Compound; Case; Theory; Remark; Bond dissociation energy at 0 K [eV]
dissociation of gaseous Fe(CO)₂(NO)₂ into Fe(CO)₂(NO) and NO; -; PBE0-D3(BJ)//ωB97X-D3(BJ); not checked against measurements; 1.85
the gas-phase dissociation CH2tBu → tBu + CH2; parent molecule: neopentyl radical; CCSD(T)//ωB97X-D3(BJ); not checked against measurements; 4.06
MoH₂F₄ → MoH₂F₃ + F (gas phase); -; B2GP-PLYP-D3(BJ)//ωB97X-D3(BJ); not checked against measurements; 3.67
CrOF₃ → CrF₃ + O (gas phase); -; CCSD(T)//ωB97X-D3(BJ); "not checked against measurements; some of this molecule's thresholds have a large triples correction"; 4.12
PHCl → PCl + H (gas phase); -; PBE0-D3(BJ)//ωB97X-D3(BJ); not checked against measurements; 2.96
gas-phase dissociation Ru(cod)(CO) → Ru(CO) + cod; cod: 1,5-cyclooctadiene; PBE0-D3(BJ)//ωB97X-D3(BJ); not checked against measurements; 2.73
RuOF → RuF + O (gas phase); -; CCSD(T)//ωB97X-D3(BJ); "not checked against measurements; some of this molecule's thresholds have a large triples correction; a ground state's spin is unsure"; 5.41
the gas-phase dissociation RuMeF → RuMe + F; -; B2GP-PLYP-D3(BJ)//ωB97X-D3(BJ); not checked against measurements; 4.52